Computed values

wurtzite-structure Al0.67Sc0.33N containing 2.08 at.% magnesium and 2.08 at.% silicon relative to total cations, fully relaxed, single Al30Sc16SiMgN48 SQS, single domain by r2SCAN+rVV10 -> clamped-ion piezoelectric constant e33 -0.52 C/m2, internal-strain contribution to the piezoelectric constant e33 3.03 C/m2, elastic constant C33 without internal-strain relaxation 364 GPa
Pca21 HfO2 with S replacing 1.56% of the anions, zero stress, Hf32O63S supercell, single domain, axis 1 ∥ long axis, axis 3 ∥ P (fluorite reference) by r2SCAN+rVV10 -> clamped-ion piezoelectric constant e33 0.60 C/m2, internal-strain contribution to the piezoelectric constant e33 -2.09 C/m2, elastic constant C33 without internal-strain relaxation 443 GPa